Calculated properties

| Crystal | Case | Method | Remark | Result |
|---|---|---|---|---|
| amorphous indium gallium zinc oxide with an atomic ratio of In:Ga:Zn = 10:1:1 | O atom (of a hydroxyl; neighbours In at 2.24 Å (which has 5 O), In at 2.29 Å (6 O), In at 2.34 Å (6 O); H at 0.974 Å; 0.97 Å from the defect) at interstitial H (charge +1; as a hydroxyl; nearest metals In at 2.6 Å, In at 2.7 Å, In at 2.8 Å, Ga at 3.0 Å and In at 3.2 Å) | HSE06 ΔSCF on r²SCAN geometries | a learned potential made the glass; without the cell's charged background, about 0.2 eV higher per unit of positive charge | XPS chemical shift ΔE_b of the O 1s level relative to its mean in the defect-free film 2.35 eV |
| bare Mo(110) | O atom (bonded to C, and to Mo of the surface) of intact adsorbed Mo(CO)6, coverage 0.89 per nm² | r²SCAN ΔSCF on r²SCAN+rVV10 geometries | not checked against measurements; partly dissociated, with a bond stretched by over 18% | chemical shift ΔE_b of the O 1s photoelectron line against C-bonded O in Mo hexacarbonyl vapour, on adding the substrate's work function before adsorption -4.12 eV; initial-state part of the O 1s shift (relative to O bonded to C in gaseous hexacarbonylmolybdenum, after adding the adsorbate-free surface's work function) -1.13 eV; final-state (screening) part of the O 1s shift (relative to O bonded to C in gaseous hexacarbonylmolybdenum, after adding the adsorbate-free surface's work function) -2.99 eV |
| bare, unpassivated (0001) surface of the α polymorph of Al2O3 | C atom (bonded to H and 2 C; one of 4 alike) of intact adsorbed benzotriazole, coverage 0.73 per nm² | PBEsol ΔSCF on r²SCAN+rVV10 geometries | its lab check passed, but had no case like this; less sure, as electrons probably drifted into a level that the hole pulls down | C 1s binding energy (referenced to the vacuum level of the adsorbate-free surface, calibrated to one measured line) 290.25 eV |
| surface reaction CCN_ads → CN_ads + C_ads at the Si-terminated (111) surface of CoSi2 | - | harmonic transition-state theory on r²SCAN+rVV10//rev-vdW-DF2 | the same calculation in rev-vdW-DF2 missed its lab check on barriers; the surface itself rearranges | log₁₀(k_−1/s⁻¹), reverse step, per site with θ = 1 for each reacting adsorbate, T = 300 °C 9.5 |
| Si(100)-(2×1), with one Cl on each dimer atom | reaction Cl* + Si2H6 → SiH3* + SiH3Cl, 1.18 nm² cell | optB88-vdW//r²SCAN+rVV10 | r2SCAN+rVV10 missed its lab check on barriers; a higher saddle may lie on the way; a lower, reacted state exists; the saddle covers only part of the step | reaction barrier from the adsorbed state 2.31 eV |
| gaseous ZnMe(OtBu) | name: (tert-butoxo)(methyl)zinc | ωB97X-D3(BJ) | - | ZPE 4.399 eV |
| (100) 180° DW in polar Pca21-phase ZrO2 | with the tetragonal pattern reversed and the polar layers in register, strained across the polar axis by 0% along a and +1.5% along b | HSE06 on r²SCAN+rVV10 geometries | not checked against measurements | domain-wall energy 325.5 mJ/m²; barrier for the whole domain wall to move one step, with oxygen crossing the cation plane 20.1 mJ/m² |
| second transition state in the aqueous cleavage of the Si-Si bond of Si(GeH3)2(OH)-SiH3 (a cluster model of SiGe) by water | 3 further explicit waters, in pure water, direct path with no adduct; at this point: H transfer | ωB97M-V/SMD//B3LYP-D4 | - | IAO-derived charge of the silicon center 1.13 e; IAO-derived partial atomic charge on the Si being displaced -0.07 e |
| vitreous Hf2Si2O5N2 | reaction Hf-O + HF → Hf-F + H-O of one molecule with one Hf-O bond, at one 2.04 Å bond picked for a low transition state, with the attacked Hf bonded to 2 N and 3 O, and the leaving O to 3 Hf at angles of 100° and 143° to the bond, with the molecule beside it, before it reacts | r²SCAN+rVV10 | a learned potential made the glass | leaving-group distance d(Hf–O_lg) at the attacked Hf 2.03 angstrom; separation between the Hf under attack and the incoming molecule's F 2.54 angstrom; distance between the F of the molecule and the transferred H 0.96 angstrom; separation between the departing oxygen and the hydrogen being transferred 2.98 angstrom |
| gas-phase reaction InBr3(NHMe2) → InBr3 + HNMe2 | - | ωB97M(2)//PBE0-D3(BJ) | this method missed its lab check | enthalpy of bond dissociation at 298 K 141.4 kJ/mol |
| gas-phase dissociative ionization e⁻ + GaMeCl2 → GaMeCl⁺ + Cl + 2 e⁻ | - | r²SCAN-D4//ωB97X-D3(BJ) | not checked against measurements | thermodynamic threshold (T = 0 K) 11.43 eV |
| yttrium and tantalum co-doped tetragonal-phase HfO2 (P42/nmc), at 6.25% and 6.25% of cation sites, respectively | stress-free, one quasi-random Hf28Y2Ta2O64 cell | LDA | not checked against measurements; the tetragonal cell is distorted, and is tetragonal only on average | smallest pseudocubic lattice constant 5.014 angstrom; intermediate axis length of the pseudocubic unit cell 5.032 angstrom; long-axis lattice parameter of the pseudocubic cell 5.098 angstrom |